Simulation summary

Within r2SCAN+D4, NbCl4 in C2/m is found to have a formation energy of -1.6 eV/atom. Experiment gives it a formation enthalpy of -695 kJ/mol (298 K).
Within r2SCAN+rVV10, orthorhombic SnIF in Pnma is found to have a formation energy of -1.4 eV/atom.
orthorhombic ordered Rb0.5Na0.5MnO2 in Pmmn was studied in r2SCAN+U+rVV10, where its formation energy equals -1.9 eV/atom.
monoclinic Ba4Bi2S in P21/c was studied in GGA-PBE, where its formation energy equals -1.2 eV/atom.
monoclinic K4(CO3)(O2) in P21 was studied in r2SCAN meta-GGA, where its formation energy equals -1.6 eV/atom.
Within r2SCAN meta-GGA, CaRhBi in Pnma is found to have a formation energy of -0.6 eV/atom.
orthorhombic NaAuCO3 in Pnma was studied in r2SCAN meta-GGA, where its formation energy equals -1.3 eV/atom.
tetragonal La12Lu3Ni2 in I4/mmm was studied in r2SCAN meta-GGA, where its formation energy equals 0.0 eV/atom.
monoclinic K2LaBiTe4 in P2/m was studied in HSE06+D3, where its formation energy equals -1.2 eV/atom.
CsSnI3 in Pnma was studied in r2SCAN+rVV10, where its formation energy equals -1.1 eV/atom.
Within GGA-PBE, MoS2 in C2/m is found to have a formation energy of -0.7 eV/atom. As measured, MoS2 (molybdenite, C7, P63/mmc) has a formation enthalpy of -276.1 kJ/mol (298.15 K).
Within r2SCAN meta-GGA, cubic K2LiFeH6 in Fm-3m is found to have a formation energy of -0.2 eV/atom.